- Fm-3m ZrO2(110) on F-43m TiCoSb(110): r2SCAN+rVV10 with HSE06 band edges valence band offset ΔE_v (positive if lower in TiCoSb) -3.27 eV, conduction band offset ΔE_c (positive if lower in TiCoSb) 0.322 eV
- LaOS(110) with a trigonal La2O3(01-11) overlayer: r2SCAN+rVV10 with HSE06 band edges valence band offset ΔE_v (positive if lower in LaOS) -2.05 eV, conduction band offset ΔE_c (positive if lower in LaOS) 0.706 eV
- P63/mmc MnTe(11-20) on I41/a ZrGeO4(001): r2SCAN+rVV10 with HSE06 band edges valence band offset ΔE_v (positive if lower in ZrGeO4) 4.52 eV, conduction band offset ΔE_c (positive if lower in ZrGeO4) -0.241 eV
- F-43m GaSb(110) on P42/mnm GeO2(110): r2SCAN+rVV10 with HSE06 band edges valence band offset ΔE_v (positive if lower in GeO2) 3.58 eV, conduction band offset ΔE_c (positive if lower in GeO2) 0.448 eV
- trigonal Si3N4(10-10) with a Ge2ON2(110) overlayer: r2SCAN+rVV10 with HSE06 band edges valence band offset ΔE_v (positive if lower in Si3N4) -0.535 eV, conduction band offset ΔE_c (positive if lower in Si3N4) -2.22 eV
- AlF3(01-12) with a ZnWO4(010) overlayer: r2SCAN+rVV10 with HSE06 band edges valence band offset ΔE_v (positive if lower in AlF3) 2.26 eV, conduction band offset ΔE_c (positive if lower in AlF3) -4.14 eV
- SrCO3(100) with an IrF3(0001) overlayer: r2SCAN+rVV10 with HSE06 band edges valence band offset ΔE_v (positive if lower in SrCO3) 1.51 eV, conduction band offset ΔE_c (positive if lower in SrCO3) -1.67 eV
- Ba2MgWO6(111) with a BaCu2O2(100) overlayer: r2SCAN+rVV10 with HSE06 band edges valence band offset ΔE_v (positive if lower in Ba2MgWO6) 1.76 eV, conduction band offset ΔE_c (positive if lower in Ba2MgWO6) 0.0511 eV
- SrN2O6(110) with a Si3Ge(112) [diamond structure (110)] overlayer, lattice match 2: r2SCAN+rVV10 with HSE06 band edges valence band offset ΔE_v (positive if lower in SrN2O6) 4.76 eV, conduction band offset ΔE_c (positive if lower in SrN2O6) -0.198 eV
- NbRuSb(110) with a SrO(100) overlayer: r2SCAN+rVV10 with HSE06 band edges valence band offset ΔE_v (positive if lower in NbRuSb) -3.07 eV, conduction band offset ΔE_c (positive if lower in NbRuSb) 0.711 eV
- Al4CO4(110) with a CuBS2(103) overlayer: r2SCAN+rVV10 with HSE06 band edges valence band offset ΔE_v (positive if lower in Al4CO4) 1.68 eV, conduction band offset ΔE_c (positive if lower in Al4CO4) -0.790 eV
- PbClF(001) with a RbErS2(0001) overlayer: r2SCAN+rVV10 with HSE06 band edges (remark: 4f levels left out) valence band offset ΔE_v (positive if lower in PbClF) 4.17 eV, conduction band offset ΔE_c (positive if lower in PbClF) 3.04 eV